Mg$_2$TlAlCl$_8$ in Cmmm, at p = 1 GPa by DFT (PBEsol) -> largest Cl–ligand distance in the first coordination shell 2.496 Å, relative volume change -8.688 %
LuBiAl$_2$O$_6$ in P4/mmm by MACE-MPA-0 (machine-learned potential) -> formation energy per atom -2.72 eV per atom
PbSi2CGe2 in P3m1 by PET-MAD-S 1.6 (machine-learned potential) (remark: without LO-TO splitting) -> ω$_{max}$(Γ) 768 cm^-1
α-Ti$_3$AlC$_2$ by DFT (PBEsol) -> V/N 12.4 Å³ per atom
Al2Pt in I4/mcm by DFT (r2SCAN) -> D$_{calc}$ 8.595 g/cm^3, mean nearest-neighbor separation 2.623 Å, unit-cell edge length a 6.039 Å, lattice parameter c 5.277 Å, mean distance between the platinum site and the 10 closest atoms 2.626 Å; vs experimental value: Al2Pt (Fm-3m): density 7.963 g/cm³ (X-ray)
ordered Sn$_{0.375}$Si$_{0.625}$ in P-43m, +2.4% axial strain along [111] at fixed cross-section by DFT (PBEsol) -> lowest Γ-point phonon frequency excluding acoustic modes (imaginary reported as negative) 64.67 cm^-1
rock-salt HfN in Fm-3m by DFT (PBEsol) -> bulk modulus K 294 GPa; vs experimental value: bulk modulus 260 GPa
ordered Hf$_{0.5}$Ti$_{0.5}$O$_2$ in Pc, -1.6% equibiaxial strain in (001) by DFT (PBEsol) -> unit-cell edge length a 4.854 Å, cell parameter along the b axis 4.867 Å, lattice parameter c 5.386 Å, D$_{calc}$ 7.618 g/cm^3, mean nearest-neighbor separation 1.896 Å, shortest bond length from Hf to its first coordination sphere 2.026 Å; vs experimental value: unstrained Hf0.5Ti0.5O2 (Pbcn): density 7.21 g/cm³
W$_3$MoSSe$_7$ in P3m1, +2% equibiaxial strain in (0001) by GFN1-xTB (tight binding) -> V/N 19.4 Å³ per atom
LiMg2Mn3O8 in R3m by DFT (PBEsol) -> V/N 9.8 Å³ per atom
FeBS$_3$ in R-3c by BLYP -> density of states within about 0.2 eV of the Fermi energy 0.495 states/eV per atom
InAlS3 in P63/mmc by HSE03 -> calculated E$_g$ 1.75 eV